Calculated properties

InGaS2 (space group R3m)
functional: PET-OMAD-S+D3(BJ) (machine-learned potential)
remark: without LO-TO splitting
ω_max(Γ): 332 1/cm

Cr3Ga (space group Pm-3n), Mn substituting for Cr, 1 in 24
functional: DFT (PBEsol)
remark: doubtful
substitutional energy: -0.06 eV

Al2PAs (space group R3m), (11-20) surface, 11.8 Å film
functional: rev-vdW-DF2
remark: doubtful: it includes the strain energy of another functional's geometry
surface energy per unit area: 0.98 J/m^2

WSiGe (space group Pmmn), Re atom occupying a W lattice site (next to 6 Ge and 4 Si), 1 in 8
functional: DFT (PBE)
DOS near EF (about ±0.4 eV): 0.215 states/eV per atom

TiHfGe2Si2 (space group C2)
functional: DFT (PBEsol)
average volume per atom: 15.7 Å3/atom

AlIn3P3Sb (space group R3m), neutral P-on-Al antisite, 32-atom cell, from the pure elements
functional: DFT (PBEsol)
remark: doubtful: it includes the strain energy of another functional's geometry
E_form: 2.24 eV

Li2HCl (space group R-3m)
functional: DFT (PBEsol)
a-axis lattice constant: 3.328 Å
c-axis length: 15.94 Å
volumetric mass density: 1.641 g/cm³
average distance from each atom to its closest neighbor: 2.292 Å
shortest interatomic distance d_min: 2.243 Å

NiPd (space group R-3m), (11-20)-oriented surface, 4.0 Å film
functional: DFT (PBE)
DOS near EF (about ±0.2 eV): 1.743 states/eV per atom
spin polarization near the Fermi level: -72.39 %
highest spin magnetic moment among all atomic sites: 0.909 μB